Computed values

the aqueous oxidation of the Si-H bond of Si(SiH3)(SnH3)(OH)-H (a cluster model of SiGeSn) by H2O2, 3 further explicit waters, etchant at 1 mol/L, one-step oxidation
functional: ωB97M-V/SMD//B3LYP-D4
remark: this method missed its lab check; probably too high, as this functional overestimates saddles with a long O-O bond
electronic energy of the transition state relative to the separated reactants (Si-O forms, H-O forms, Si-H breaks, O-O breaks and 3 H transfers): 116.3 kJ/mol